[r2SCAN+U+rVV10 shifted to the HSE06 gap] Ti3SBr4Cl3 in P3: long-wavelength index of refraction = 2.17, ε∞ = 4.70, index of refraction at 589 nm = 2.37, birefringence Δn at long wavelengths = 0.176, optical birefringence at 589 nm = 0.336, optical absorption edge at 1 μm⁻¹ (direct transitions only) = 2.42 eV
[r2SCAN] orthorhombic intermetallic SrCoAl4 in Pmma, orthorhombic: average Bader volume per Sr atom = 19.4 Å3, average Bader volume per Co atom = 32.2 Å3, average Bader volume per Al atom = 15.4 Å3
[r2SCAN] tetragonal intermetallic Sc5PdZn4 in P4/mmm, tetragonal: elastic stiffness constant C11 = 130 GPa, elastic stiffness constant C12 = 68.9 GPa, elastic stiffness constant C13 = 68.1 GPa, elastic stiffness constant C33 = 125 GPa, elastic stiffness constant C44 = 65.7 GPa, elastic stiffness constant C66 = 69.5 GPa
[r2SCAN shifted to the HSE06 gap+SOC] monoclinic FrIO8P2 in C2/m, monoclinic: optical absorption edge at 1 μm⁻¹ (direct transitions only) = 3.57 eV, computed blueshift of the absorption onset from the bandgap = 0.19 eV, optical absorption edge at 10 μm⁻¹ (direct transitions only) = 3.69 eV, direct absorption coefficient at 589 nm = 0.00 per μm, ideal solar cell efficiency for a 0.5 μm thick absorber with direct absorption only = 0.9 %
[r2SCAN] hexagonal barium lanthanum ruthenium oxide (Ba3LaRu2O9) in P6_3/mmc, hexagonal: magnitude of CQ(Ru) = 112 MHz, highest NQR transition frequency for Ru = 33.6 MHz
[r2SCAN] orthorhombic intermetallic Y3Al3Sn2 in Cmcm, orthorhombic: average volume per atom = 23.7 Å³ per atom
[r2SCAN] rhombohedral strontium palladium zinc boride (Sr2Pd6ZnB) in R-3m, rhombohedral: palladium 4d occupation number per atom = 9.5, centre of gravity of the occupied Pd 4d states with respect to the Fermi energy = -2.88 eV, zinc 3d occupation number per atom = 10, centre of gravity of the occupied Zn 3d states with respect to the Fermi energy = -7.19 eV, boron 2p occupation number per atom = 2.4, centre of gravity of the occupied B 2p states with respect to the Fermi energy = -4.56 eV
[r2SCAN] hexagonal titanium gold carbide (Ti4AuC3) in P6_3/mmc, hexagonal: bare conduction-electron plasma energy Ep = 3.08 eV, lowest plasmon energy = 11.84 eV, quasi-static Q_LSPR (−ε1/ε2) at 633 nm = 0.05, solar absorptance of an opaque sample = 45 %, luminous transmittance of a 10 nm thick film = 31 %, width of the hyperbolic frequency range = 0.00 eV
[r2SCAN] tetragonal intermetallic Ca2NiIr3Sn4 in P-4m2, tetragonal: volume magnetization μ0M = 0.026 T, spin polarisation at the Fermi level = -1 %
[r2SCAN+rVV10] CuInI4 in I-4: energy above the hull (EAH) = 0.0 meV/atom, cohesive energy per atom = 2.57 eV per atom, volumetric mass density = 5.09 g/cm³, formation energy E_f calculated with spin–orbit coupling (SOC) = -0.464 eV per atom
[r2SCAN] orthorhombic intermetallic Mg4AuBi in Pmc2_1, orthorhombic: perceptual lightness L* = 83, colour parameter a* = -1, b* = -2, CIELAB chroma C* = 3
[r2SCAN] orthorhombic barium lutetium copper sulfide (BaLuCuS3) in Cmcm, orthorhombic: electron DOS mass mde = 0.62 mₑ, effective density of states in the conduction band at 300 K = 1.2e+19 per cm³, energy difference between the first and second conduction bands = 0.56 eV, hole effective mass = 0.95 mₑ, density-of-states mass md* for holes = 1.1 mₑ, valence band effective density of states Nv at 300 K = 2.7e+19 per cm³
[r2SCAN+rVV10] triclinic Y[B(OH)4](SO4)·2H2O in P-1, triclinic: density-of-states mass md* for holes = 6.3 mₑ, valence band effective density of states Nv at 300 K = 4e+20 per cm³, valence-band separation Ev1 − Ev2 = 0.01 eV
[r2SCAN] monoclinic intermetallic Ca8Mg2Pd in C2/m, monoclinic: formation energy from the elements = -0.13 eV per atom
[r2SCAN] orthorhombic lanthanum nickel silicide (LaNi5Si3) in Cmcm, orthorhombic: mean Bader charge on lanthanum atoms = 1.58 e, mean Bader charge on nickel atoms = -0.43 e, mean Bader charge on silicon atoms = 0.19 e
[r2SCAN+U] trigonal rubidium barium vanadium fluoride (RbBaVF6) in P3m1, trigonal: valence band effective density of states Nv at 300 K = 1.6e+21 per cm³, splitting between the top valence band and the next same-spin band = 0.02 eV
[r2SCAN] Li2InAsS4 in Imma: electron m* (∥ c) = 0.46 mₑ, electron effective mass along b = 0.56 mₑ, electron effective mass along a = 0.67 mₑ
[r2SCAN+rVV10] TlInI2 in Amm2: incompressibility = 19 GPa
[r2SCAN] tetragonal intermetallic FeIr4Al3 in P4/mmm, tetragonal: magnetic moment on the iron atom = 3.42 μ_B, magnetic moment on the iridium atom = 0.30 μ_B
[r2SCAN] tetragonal intermetallic VPd3Au12 in P4/mmm, tetragonal: average Bader volume per V atom = 10.8 Å3, average Bader volume per Pd atom = 15.4 Å3, average Bader volume per Au atom = 17.7 Å3
[r2SCAN] tetragonal intermetallic TiFeCo2 in P4/mmm, tetragonal: magnetic moment on the titanium atom = -0.31 μ_B, magnetic moment on the iron atom = 3.15 μ_B, magnetic moment on the cobalt atom = 1.68 μ_B
[r2SCAN] monoclinic intermetallic Pt3CuZn in C2/c, monoclinic: mean Bader charge on platinum atoms = -0.37 e, mean Bader charge on copper atoms = 0.39 e, mean Bader charge on zinc atoms = 0.71 e
[r2SCAN+U] monoclinic zinc iron vanadium oxide (Zn2Fe3VO8) in C2/m, monoclinic: magnitude of CQ(V) = 9.85 MHz, highest NQR transition frequency for V = 2.10 MHz
[r2SCAN] cubic intermetallic Sr3Zn4Al4 in I-43m, cubic (remark: metallic, and in good metals electrons carry most of the heat): bulk modulus divided by modulus of rigidity = 1.75, vl = 4.61 km/s, transverse sound velocity = 2.62 km/s, Debye-averaged speed of sound = 2.91 km/s, Debye temperature TD = 305 K, κL,min = 0.68 W m-1 K-1